| compound | symmetry | case | theory | remark | result |
|---|---|---|---|---|---|
| α-quartz germanium dioxide | No. 152 | O-site F complexed with Ge-site Al, charge -1, spin 1/2, about C1 symmetry, nucleus: O with 2 Ge at 1.73 to 1.79 Å, 1.79 Å from the atom with the most spin, the lower in isotropic coupling's size of 2 such | HSE06 | this charge is never the stable one | ¹⁷O principal hyperfine coupling constant (smallest in magnitude) -45.6 MHz; ¹⁷O principal hyperfine coupling constant (middle by magnitude) -46.8 MHz; largest-magnitude principal value of the ¹⁷O hyperfine tensor -91.3 MHz; core-polarisation term of the isotropic ¹⁷O HFCC 11.4 MHz |
| HZO | No. 65 | Zr-site Pd | DD-RSH-CAM | a charge may not be stable | zero-phonon line for electron capture in charge state -1 3.79 eV; dFC (electron capture, initial charge state -1) 1.48 eV; average phonon energy for electron capture in charge state -1 76 meV; S (Huang–Rhys, lower bound) for e⁻ capture at q = -1 19.5; classical electron capture barrier ΔEb (initial charge -1) 0.90 eV; vertical emission energy for radiative electron capture by the -1 state 2.31 eV |
| amorphous indium-gallium oxide (2:1 In:Ga) | - | O atom (bonded to 3 In; to 4 In without the defect; 2.51 Å from the defect) at an O vacancy holding one H (charge -1; as H on metal; the missing O was bonded to 2 In and 1 Ga; nearest metals Ga at 1.8 Å, In at 2.0 Å, In at 2.4 Å, In at 3.4 Å and In at 3.5 Å) | LAK on r²SCAN geometries | such values missed their lab check; a learned potential made the glass; it may ionize in a larger cell; metals trap two of the electrons, and in HSE06 such forms are almost never as stable as charge +1; includes a lasting rearrangement of the glass | C_Q (e²qQ/h) of ¹⁷O 4.71 MHz |
| vacant O site at the 180° domain wall lying in the (010) plane of the polar o-phase (Pca2₁) of HfO2 | - | with the tetragonal pattern reversed and the polar layers in register, which is locally Pbca, at +1% biaxial strain across the polar axis, charge +2, defect at (0.25, 0.75, 0.25) of the non-polar parent's cell, 3-fold O site, one defect per 53 Å² of wall, wall moving with oxygen crossing the cation plane | r²SCAN+rVV10 | not checked against measurements | pristine-wall migration barrier for the same area of wall 0.860 eV |
| homogeneous gas-phase protolytic reaction between Ta(CH3)2(OH)Cl2 and H2O producing Ta(CH3)(OH)2Cl2 and CH4 | - | - | transition-state theory with Eckart tunneling on PBE0-D3(BJ)//ωB97X-D3(BJ) | the same calculation in ωB97M-V missed its lab check on rates | log₁₀ of the second-order rate constant (cm³ molecule⁻¹ s⁻¹) in the infinite-pressure limit at 100 °C -17.9; log₁₀ of the second-order rate constant (cm³ molecule⁻¹ s⁻¹) in the infinite-pressure limit at 200 °C -17.1; log₁₀ of the second-order rate constant (cm³ molecule⁻¹ s⁻¹) in the infinite-pressure limit at 300 °C -16.5; log₁₀ of the second-order rate constant (cm³ molecule⁻¹ s⁻¹) in the infinite-pressure limit at 400 °C -16.1 |
| rhombohedral LaAlO3 | R-3c | interstitial W | DD-RSH-CAM | a lower state may be missing; a charge may not be stable; this method missed its lab check | minimum stable charge q_min -2 e |
| bixbyite In2O3 | Ia-3 | N on O's site next to interstitial H, net spin 1 μB at charge +1 and 0 μB at charge 0, in a metastable form at charge +1 | HISS | one charge is never the lowest (negative U); such values missed their lab check | PL band width W(0 K) for electron capture by the +1 state 0.52 eV |
| homogeneous gas-phase protolytic reaction between Ga(OH)2F and H2O producing Ga(OH)3 and HF | - | - | ωB97X-D3(BJ) | - | Ga–F bond distance (reacting bond, first reactant) 1.76 angstrom; Mayer bond order of the reacting Ga-F bond in the first reactant 0.98; q_Hirshfeld(Ga) in the first reactant 0.73 e; r(H-O) for the reacting bond of reactant 2 0.96 angstrom; H-O Mayer BO (reacting bond, reactant 2) 1.00 |
| the reaction Ni(tmeda)Cl2* → Ni(CH3N(CH2)CH2CH2N(CH3)CH3)Cl2* + H* on Al/Ni-terminated NiAl(110) precovered with 11.0 H per nm² | - | 1.64 nm² cell, tmeda: tetramethylethylenediamine | rev-vdW-DF2 | this method missed its lab check on clean surfaces' barriers; any barrier to entering the layer is left out | transition-state energy relative to the gas-phase reactant -0.16 eV |
| near-interface oxygen vacancy in a-HfO2/a-Al2O3 | - | 4.1 Å into the amorphous Al2O3 from interface 1, at a site bonded to 3 Al, Fermi level at the VBM of amorphous HfO2, against O2 molecules | r2SCAN | one site in one model; a nearby site is lower; a lower state of another sort isn't counted; a lower structure may be missing; not checked against measurements | formation energy of the defect with charge q = +2 0.61 eV |
| ionization equilibrium [Ru(C2H4NO2)2(H2O)2]⁺ ⇌ H⁺ + [Ru(C2H4NO2)2(OH)(H2O)] in aqueous media | - | ligand, in any protonation state: glycinate | r²SCAN-D4/SMD//B3LYP-D4 with no outer waters and a literature proton hydration energy | the same calculation in ωB97M-V/SMD missed its lab check; the method's mean absolute error on like measurements is 4.0 log units | acidity constant pK_a at 25 °C 2.9 |
| CuAu-I ordered InGaAs2 | No. 115 | antisite In on the As sublattice, an ordered alloy, in its lowest form at each charge | HSE06 | not checked against measurements | ΔEf (q = 0) at a hydrostatic volume change ΔV/V0 = -1.5% 64 meV; ΔEf (q = 0) at a hydrostatic volume change ΔV/V0 = +1.5% -68 meV; change in defect formation energy at -2% biaxial strain in the (001) plane for charge state 0 -121 meV; change in defect formation energy at +2% biaxial strain in the (001) plane for charge state 0 56 meV; strain-induced shift in formation energy for the lowest-energy defect orientation, uniaxial stress along tetragonal [100], -1% strain, q = 0 -126 meV; strain-induced shift in formation energy for the lowest-energy defect orientation, uniaxial stress along tetragonal [100], +1% strain, q = 0 -73 meV |
| OsAl | No. 221 | isolated 1.91 nm thick (110) slab, 9 atomic layers, 300 K, current along [001], by projection on atomic spheres | r2SCAN | - | fraction of the ballistic conductance carried by layer 1 from the top (Al/Os) 13.6 %; fraction of the ballistic conductance carried by layer 2 from the top (Al/Os) 11.7 %; fraction of the ballistic conductance carried by layer 3 from the top (Al/Os) 9.0 %; fraction of the ballistic conductance carried by layer 4 from the top (Al/Os) 10.2 %; fraction of the ballistic conductance carried by layer 5 from the top (Al/Os) 11.0 % |
| amorphous Ga-Zn oxide (Ga:Zn = 1:5) | - | O atom (neighbours Zn at 1.96 Å (which has 4 O), Zn at 1.97 Å (4 O), Zn at 2.04 Å (4 O), Zn at 2.05 Å (4 O)), defect-free, quenched sample 6, 1 eV broadening, energy scale calibrated to ZnO's measured peak | LAK with a full core hole on r²SCAN geometries | such values missed their lab check; a learned potential made the glass | E_onset (O K-edge, σ = 0.25 Mb) 532.05 eV; O K-edge XAS intensity-weighted average energy (IWAE, 528–548 eV) 538.43 eV; oxygen K-edge absorption peak energy (1st of 4 peaks) 533.6 eV; photon energy of O K-edge absorption peak 2 of 4 534.8 eV; energy of the 3rd of 4 absorption maxima at the oxygen K edge 541.7 eV; energy of the 4th of 4 peaks in the oxygen K-edge X-ray absorption spectrum 544.0 eV |
| zinc-blende GaAs | F-43m | Be on Ga's site next to O on As's site, charge -1, spin 1/2, about Cs symmetry, nucleus: O with 1 Be at 1.62 Å and 2 Ga at 2.02 Å, part of the defect, 3.08 Å from the atom with the most spin | r²SCAN on HSE06 geometries | this charge is never the stable one; in a test radical the isotropic part was over 25% off the all-electron value | isotropic ¹⁷O HFCC -105 MHz; A_dip(¹⁷O) (A∥ = A_iso + 2A_dip) -8.01 MHz |
| MgZnSe2 | No. 115 | Mg-site As, an ordered alloy | DD-RSH-CAM | - | nearest-neighbor As-Se distance (charge state +3) 2.35 angstrom; As off-site displacement, q = +3 0.01 angstrom; nearest-neighbor As-Se distance (charge state +2) 2.46 angstrom; As off-site displacement, q = +2 0.01 angstrom; nearest-neighbor As-Se distance (charge state 0) 2.53 angstrom; As off-site displacement, q = 0 0.68 angstrom |
| individual platinum atom adsorbed on the (111) surface of gold under an equibiaxial compressive strain of 1.5% | - | - | transition-state theory on r²SCAN+rVV10 | not checked against measurements | adatom hop rate per path along the easy diffusion direction at 25 °C 1.7e+10 s⁻¹; adatom hop rate per path along the easy diffusion direction at 100 °C 4.5e+10 s⁻¹ |
| pristine MgO (100) facet | - | surface Mg atom (bonded to 5 O; 2.2 Å below the adsorbate-free surface's top heavy atom) beside intact adsorbed TaCl5, coverage 0.71 per nm² | HSE06 ΔSCF on r²SCAN+rVV10 geometries | its lab check passed, but had no case like this; its calibration, in a metal, may not carry over; a bond of the surface opens | binding energy Eb of the magnesium 2p3/2 level with respect to the vacuum level of the surface without adsorbates (calibrated to one measured line) 53.59 eV |
| monoclinic HfO2(010) between TiN(001) electrodes | - | N atom (bonded to 1 N at 1.40 Å and 4 Ti at 1.99 to 2.15 Å; 2.4 Å from the defect's centre; 0.4 Å into the electrode from the electrode's outer plane) at interstitial F (2.3 Å into the electrode from the electrode's outer plane) in a stack | r2SCAN | one small model of the interface; the stack has a lower, rebuilt form; includes a wider rearrangement of the stack; atoms move off their sites | ground-state atoms-in-molecules (AIM) charge on N -1.07 e |
| non-crystalline In–Ga–Zn oxide with [In]:[Ga]:[Zn] = 2:3:1 | - | O atom (bonded to 3 In and 1 Zn; 2.65 Å from the defect) at an O vacancy with one H 3.4 Å away (charge -1; as H on metal; the missing O was bonded to 2 In, 1 Ga and 1 Zn; the metals nearest to the vacant site are In at 1.5 Å, In at 1.8 Å, In at 2.6 Å, In at 2.8 Å and Ga at 3.4 Å) | HSE06 on r²SCAN geometries | such values missed their lab check; a learned potential made the glass; metals trap two of the electrons, and in HSE06 such forms are almost never as stable as charge +1 | C_Q (e²qQ/h) of ¹⁷O -3.42 MHz |
| diffusion of the interstitial N along the Σ5 (310)[001] symmetric tilt grain boundary in fluorite NiSi2 | - | - | r2SCAN | not checked against measurements | segregation energy referenced to the identical defect in bulk NiSi2 (negative values favor segregation) -1.96 eV |
| InGaZnO4 (amorphous, initially bare) after HCl adsorption to a surface coverage of 7.7 per square nanometer | - | removal of one surface atom as H2O(g), 1.16 nm² cell | RPBE//r²SCAN+rVV10 | not checked against measurements; a rebuilt layer, which a real surface needn't reach; an upper bound; one patch of a glass that a learned potential made | lowest removal energy found among the sites, with any ligands supplied by the surface 0.64 eV |
| the transition state of the gas-phase abstraction Ta(N(CH3)2)5 + CH3 → Ta(CH3NCH2)(N(CH3)2)4 + CH4 | - | doublet path | ωB97X-D3(BJ) | - | imag. freq. (abs. value) 1452 1/cm; Σq_Hirshfeld (atoms of reactant 1) 0.06 e; fragment spin population of reactant 1 0.44 |
| Ru(0001), with a quarter layer of O in hcp hollows (2×2) | - | band of the bend of CH bonded to two C and Pt (mixed with the C-C stretch of CH bonded to two C and Pt; the 3rd highest in wavenumber of 7 such; 2 modes per cell) at the reacting site after the step Pt(MeCp)Me3 → Pt(MeCp)Me2* + Me*, 1.0 nm² cell | r²SCAN+rVV10 | not checked against measurements; the product may have lower forms | IIR per cell (E ⊥ surface) 1.8 km/mol |
| gaseous TaCl5(py) | - | name: pentachloro(pyridine)tantalum | G0W0@ωB97X-D3(BJ)//ωB97X-D3(BJ) | not checked against measurements | ionisation energy of occupied level 7, counted from the highest, degenerate levels grouped 12.5 eV; ionisation energy of occupied level 8, counted from the highest, degenerate levels grouped 12.5 eV; ionisation energy of occupied level 9, counted from the highest, degenerate levels grouped 12.9 eV; ionisation energy of occupied level 10, counted from the highest, degenerate levels grouped 13.2 eV; ionisation energy of occupied level 11, counted from the highest, degenerate levels grouped 13.7 eV; ionisation energy of occupied level 12, counted from the highest, degenerate levels grouped 14.1 eV |
| reactant-side complex (gas-phase insertion, WOF4 + SiF2 → WO(SiF3)F3) | - | singlet | ωB97X-D3(BJ) | - | r(W–F) of the scissile bond 1.95 angstrom; bond order (Mayer) of the W–F bond broken on going from reactants to products 0.68; tungsten–silicon distance for the bond that the reaction forms 3.27 angstrom; MBO of the W–Si bond that forms in the reaction 0.04; silicon–fluorine distance for the bond that the reaction forms 2.17 angstrom; MBO of the Si–F bond that forms in the reaction 0.28 |
| α-quartz SiO2 | P3221 | F on O's site next to Sn on Si's site, in its lowest form at each charge | DD-r²SCAN | the supercell may bias an open shell's anisotropy; not checked against measurements | formation energy sensitivity to equibiaxial tensile strain in the (001) plane for the defect with charge 0, ∂E_form/∂ε -130 meV/%; lowest slope of formation energy vs. tensile strain among defect orientations, uniaxial stress along [100], charge 0 -90 meV/%; dE_f/dε for uniaxial stress ∥ [100] (ε > 0 in tension, q = 0, max. over orientations) -29 meV/% |
| amorphous gallium-zinc oxide (1:2 Ga:Zn) | - | Zn atom (bonded to 4 O; 3.20 Å from the defect) at interstitial H (charge -1; as a hydroxyl; nearest metals Ga at 2.4 Å, Ga at 2.6 Å, Zn at 2.6 Å, Zn at 2.8 Å and Zn at 3.0 Å) | r2SCAN | such values missed their lab check; a learned potential made the glass; metals trap two of the electrons, and in HSE06 such forms are almost never as stable as charge +1; the sign means little, as η is near 1 | QCC C_Q for Zn-67 16.3 MHz; quadrupolar asymmetry 0.95 |
| 4H-SiC | P63mc | O on C's site next to Si on C's site, 4H polytype, charge +1, spin 1/2, on the hexagonal site of C and the quasi-cubic site of C, about Cs symmetry, nucleus: Si with 4 C at 1.86 to 1.90 Å, 3.1 Å from the atom with the most spin, mean of 2 alike | HSE06 | this charge is never the stable one; the isotropic part lacks core polarization | ²⁹Si isotropic hyperfine coupling constant -15.8 MHz; anisotropic part b of the silicon-29 hyperfine interaction (where A∥ = a + 2b) -0.93 MHz |
| hafnon (hafnium silicate) | - | antisite Si on the Hf sublattice complexed with Hf-site La, in its lowest form at each charge | DD-r²SCAN | the pair may not be bound; not checked against measurements | relaxation volume for q = -3, EF at the VBM 29.0 Å^3; trace of the relaxation volume tensor for q = -3, EF at the CBM 17.3 Å^3; ∂E^f/∂ε_biax, (001) plane, tensile ε > 0, q = -3, EF = VBM -587 meV/%; rate of change of the formation energy with uniaxial-stress tensile strain along [100], q = -3, Fermi energy at the valence band edge, lowest value over orientations -281 meV/%; formation energy change per unit tensile strain under [100] uniaxial stress, highest value over orientations, q = -3, EF at the valence band maximum -275 meV/% |
| copper dialuminide | No. 140 | isolated 0.8 nm thick (100) slab, 8 atomic layers, both faces Al-terminated and cut 1.09 Å above the next Al layer, with 3.5 Cl atoms/nm² adsorbed in an ordered layer on the top face | RPBE on rescaled r²SCAN geometries | - | density of states at the Fermi energy per conductor atom 0.353 states/(eV atom) |
| dissociation of adsorbed SiHCl3 into adsorbed SiHCl2 and adsorbed Cl on the Si-terminated (011) surface of IrSi (b < a < c setting) precovered with 19.1 Ir per nm² | - | 1.57 nm² cell | harmonic transition-state theory on optB88-vdW//rev-vdW-DF2 | the same calculation in rev-vdW-DF2 missed its lab check on clean surfaces' barriers; the surface itself rearranges; it may split as it lands; the saddle is mainly another motion than the bond's breaking | log10 k_fwd (s⁻¹) at 200 °C 9.2; log10 k_fwd (s⁻¹) at 300 °C 9.7; log10 k_fwd (s⁻¹) at 400 °C 10.0 |